DFT results

With LAK on r2SCAN geometries, we obtain for a Ga atom (neighbours O at 1.81, 1.83 and 1.84 Å; nearest metal In at 2.81 Å; 2.96 Å from the defect) at an O vacancy holding one H (charge 0; as H on metal; the missing O was bonded to 3 In and 1 Ga; nearest metals Ga at 1.8 Å, In at 2.2 Å, In at 2.4 Å, In at 2.8 Å and Ga at 3.0 Å) in amorphous In-Ga oxide (In:Ga = 1:2) (remark: not checked against measurements; a learned potential made the glass; the isotropic part lacks core polarization; this form is never the stable one in HSE06) a ⁶⁹Ga Fermi-contact hyperfine constant of 976 MHz, a principal hyperfine parameter A_ii(⁶⁹Ga), smallest by absolute value of 911 MHz, a gallium-69 principal hyperfine parameter A of intermediate magnitude of 913 MHz and a ⁶⁹Ga hyperfine principal value (largest in magnitude) of 1103 MHz. With rev-vdW-DF2//r2SCAN+rVV10, we obtain for the reaction Ru(C6H6)(chd) → Ru(C6H6)* + chd (Ru(C6H6)(chd) = (benzene)(1,3-cyclohexadiene)ruthenium) at a full inhibitor layer of acetic acid (bound by AcOH + OH* → C2H3O2* + H2O; 3.4 per nm²) on amorphous SiO2 with 4.1 OH per nm² (1.45 nm² cell) (remark: not checked against measurements; one patch of a glass that a learned potential made; the separated products may be too high; the slab has a lower form) a ΔE, separated reactants → separated products of 2.74 eV. Calculations on substitutional Co on the Ga site (CoGa) in CuAu-I ordered InGaAs2 [#115] (atomically ordered alloy, global-minimum geometry for each charge state q) with HSE (remark: not checked against measurements) yield a formation energy change ΔE_form at the VBM for defect charge -1 and a -1.5% hydrostatic change in cell volume of -16 meV, a formation energy change ΔE_form at the VBM for defect charge -1 and a +1.5% hydrostatic change in cell volume of 15 meV, a change in defect formation energy at -2% biaxial strain in the (001) plane for charge state -1, with the Fermi level at the VBM of -81 meV, a change in defect formation energy at +2% biaxial strain in the (001) plane for charge state -1, with the Fermi level at the VBM of 23 meV, an E_form(ε = -1%) − E_form(ε = 0), uniaxial σ ∥ [100] in tetragonal indexing, q = -1, E_F = E_V of -56 meV and an E_form(ε = +1%) − E_form(ε = 0), uniaxial σ ∥ [100] in tetragonal indexing, q = -1, E_F = E_V of -20 meV. With r²SCAN, we obtain for substitutional As on the O site (AsO) in beta-Ga2O3 [#12] (4-fold Ga-coordinated O site, mean distance 2.01 Å, total magnetic moment 1 μB for q = +4 and 0 μB for q = +3) (remark: it has rearranged away from the named sites; one charge is never the lowest (negative U); an unsure charge correction; this method missed its lab check) a (3+/4+) CTL above the VBM of 1.01 eV and a (3+/4+) CTL below the CBM of 2.01 eV. Calculations on Zn/Nb co-substituted wurtzite GaN with cation-site fractions of 16.7% Zn and 8.33% Nb (σ = 0, monodomain, single SQS configuration, Ga36Zn8Nb4N48) with r2SCAN+rVV10 (remark: not checked against measurements) yield an elastic stiffness coefficient c11 (Voigt notation) of 318 GPa, an elastic stiffness coefficient c12 (Voigt notation) of 135 GPa, an elastic stiffness coefficient c13 (Voigt notation) of 105 GPa, an elastic stiffness coefficient c33 (Voigt notation) of 340 GPa and an elastic stiffness coefficient c44 (Voigt notation) of 81 GPa. Calculations on CH3N(ads) → CH2N(ads) + H(ads) on Al-terminated θ-phase CuAl2(001) with rev-vdW-DF2 (remark: not checked against measurements) yield a reaction energy with each species adsorbed separately of 0.79 eV. Calculations on NH3* dissociation to NH2* + H* on (CH3)3CN/Mo(110) with 1.7 (CH3)3CN species/nm² (surface cell area 1.75 nm²) with rev-vdW-DF2 (remark: not checked against measurements) yield a reaction energy with each species adsorbed separately of -0.99 eV. With GGA-PBEsol, we obtain for an isolated Ru adatom on Ta(110) whose top layer contains Sb at a fraction of 1/4 (remark: not checked against measurements; probably depends on the cell's size; the added element's arrangement is assumed) an E_a for hopping along the fast-diffusion direction of 1.098 eV and an exchange diffusion barrier with a surface atom of 0.462 eV.